{"formula": "insertion of CF2 into the H3Si–SiH3 bond", "xc": "CCSD(T) at the basis limit", "energy barrier of the insertion reaction [kJ mol⁻¹]": 59.94, "E(products) − E(reactants) [kJ mol⁻¹]": -191.73}
{"formula": "H jump along the O-Si⁴⁺-O unit at site 30, with Si-O-Si bond angles of 153° and 157°, in SiO2/Si(001) interface model B at an applied strain of +1.0%", "xc": "HSE06 (CP2K, on relaxed structures, arrangements: 3)", "formation energy (reference: atom in c-Si) [eV]": 0.46}
{"formula": "B_Ge at the a-Ti0.50(Si,Ge)0.50/Si0.5Ge0.5 interface (layer 1, site 3, neighbors: 4 Ti + 2 Ge + 1 Si, sample 4)", "xc": "a tunnelling model on HSE06 + spin-orbit coupling", "log10(contact resistivity in ohm-cm²)": -8.88}
{"formula": "Σ11(113) coincidence-site-lattice boundary in copper hosting carbon in interstitial cavity 1 (cell size ×3)", "xc": "r²SCAN (VASP, on a learned potential's structure, cutoff ev: 450, grain ang: 13, mesh ang: 32, relaxed ang: 9)", "mean segregation energy ΔE_seg per point defect [eV]": -0.8}
{"formula": "oxygen on Ir(111), after 50 L of O2 at 280 K", "xc": "BEEF-vdW (VASP)", "E_ads of the last O atoms [eV]": -0.62, "E_ads,avg(O) [eV]": -1.27}
{"formula": "O adlayer on a monolayer Ni film atop Cu on Co(0001) under an imposed strain of +2%", "xc": "RPA (VASP, free layers: 2, layers: 4)", "E_ads(O) at 1/4 ML [eV]": -2.34}
{"formula": "S for Si in plane 4 (site 6, with 4 Si as neighbours) at a contact of amorphous Ti0.50Si0.50 on Si, wide sample 8", "xc": "r²SCAN (VASP, relaxed)", "energy of segregation from the bulk [eV]": -1.38, "electron barrier height shift [eV]": -0.430, "dopant-induced volume change [Å³]": 3.77}
{"formula": "a-Ti0.33(Si,Ge)0.67/Si0.5Ge0.5 junction (sample 3) with one Ge atom of the amorphous film (site 5, next to 3 Ti and 2 Si) replaced by As", "xc": "HSE06 + spin-orbit coupling", "energy of segregation from the bulk [eV]": -1.33, "electron barrier height shift [eV]": 0.02}